{"formula": "CoMn3 (100) surface", "sg": "I4/mmm", "case": "film thickness 6.9 Å", "xc": "PBEsol", "remark": "doubtful", "mean distance to the nearest neighbour [Å]": 2.341, "distance between the film's outermost nuclei [Å]": 6.272, "shortest distance between two atoms [Å]": 2.294}
{"formula": "Cl6LaNa3 (10-10) surface", "sg": "R-3", "case": "film thickness 8.1 Å", "xc": "r²SCAN", "mean distance to the nearest neighbour [Å]": 2.726, "distance between the film's outermost nuclei [Å]": 6.888, "shortest distance between two atoms [Å]": 2.628}
{"formula": "C3Nb2Ta2 (10-11) surface", "sg": "R-3m", "case": "film thickness 10.7 Å", "xc": "r²SCAN", "mean distance to the nearest neighbour [Å]": 2.131, "distance between the film's outermost nuclei [Å]": 10.14, "shortest distance between two atoms [Å]": 2.025}
{"formula": "Ti3SiC", "case": "(001) film, about 12 Å thick (on the ordered crystal's own axes), with Ta for the outermost Ti", "xc": "PBEsol", "mean distance to the nearest neighbour [Å]": 2.179, "height between the outermost atoms [Å]": 10.60, "distance from a replaced site to the nearest atom of the rest of the film [Å]": 2.037}
{"formula": "Cu2O3", "sg": "Fdd2", "case": "(110) surface, 11.2 Å film", "xc": "r²SCAN", "mean distance to the nearest neighbour [Å]": 1.813, "distance between the film's outermost nuclei [Å]": 10.56, "shortest distance between two atoms [Å]": 1.766}
{"formula": "Sb6Y5Zr (010) surface", "sg": "C2/m", "case": "film thickness 6.4 Å", "xc": "r²SCAN", "mean distance to the nearest neighbour [Å]": 3.008, "distance between the film's outermost nuclei [Å]": 4.471, "shortest distance between two atoms [Å]": 2.960}
{"formula": "AuRh4Ti3 (10-10) surface", "sg": "R-3m", "case": "film thickness 5.0 Å", "xc": "r²SCAN", "mean distance to the nearest neighbour [Å]": 2.415, "distance between the film's outermost nuclei [Å]": 4.189, "shortest distance between two atoms [Å]": 2.261}
{"formula": "CoMnNi2 (100) surface", "sg": "I4/mmm", "case": "film thickness 3.5 Å", "xc": "PBEsol", "mean distance to the nearest neighbour [Å]": 2.376, "distance between the film's outermost nuclei [Å]": 2.419, "shortest distance between two atoms [Å]": 2.350}
{"formula": "GaSiSr (11-20) surface", "sg": "P-6m2", "case": "film thickness 4.2 Å", "xc": "r²SCAN", "mean distance to the nearest neighbour [Å]": 2.675, "distance between the film's outermost nuclei [Å]": 2.231, "shortest distance between two atoms [Å]": 2.357}
{"formula": "BaNiO5Y2 (100) surface", "sg": "Immm", "case": "film thickness 3.7 Å", "xc": "HSE06", "remark": "not the ground state", "mean distance to the nearest neighbour [Å]": 2.169, "distance between the film's outermost nuclei [Å]": 2.631, "shortest distance between two atoms [Å]": 2.048}
{"formula": "CoNi2", "case": "(001) film, about 10 Å thick, with Si for the outermost Ni", "xc": "PBEsol", "mean distance to the nearest neighbour [Å]": 2.390, "height between the outermost atoms [Å]": 8.736, "distance from a replaced site to the nearest atom of the rest of the film [Å]": 2.354}
{"formula": "F3Ni", "case": "(11-20) film, around 10 angstroms thick, outermost fluorine swapped out for chlorine", "xc": "PBEsol", "mean distance to the nearest neighbour [Å]": 1.887, "height between the outermost atoms [Å]": 11.44, "distance from a replaced site to the nearest atom of the rest of the film [Å]": 2.372}
{"formula": "InPd3 (0001) surface", "sg": "P6_3/mmc", "case": "film thickness 15.9 Å", "xc": "r²SCAN", "mean distance to the nearest neighbour [Å]": 2.796, "distance between the film's outermost nuclei [Å]": 13.69, "shortest distance between two atoms [Å]": 2.783}
{"formula": "BaZnOS", "sg": "Pca21", "case": "(100) surface, 15.6 Å film", "xc": "HSE06", "mean distance to the nearest neighbour [Å]": 2.205, "distance between the film's outermost nuclei [Å]": 13.24, "shortest distance between two atoms [Å]": 1.871}
{"formula": "BaTiO3", "sg": "P21/m", "case": "(001) surface, 12.6 Å film", "xc": "HSE06", "mean distance to the nearest neighbour [Å]": 1.977, "distance between the film's outermost nuclei [Å]": 10.49, "shortest distance between two atoms [Å]": 1.711}
{"formula": "AuBi6Pd3Sb2 (0001) surface", "sg": "R-3", "case": "film thickness 11.9 Å", "xc": "r²SCAN", "mean distance to the nearest neighbour [Å]": 2.779, "distance between the film's outermost nuclei [Å]": 10.67, "shortest distance between two atoms [Å]": 2.736}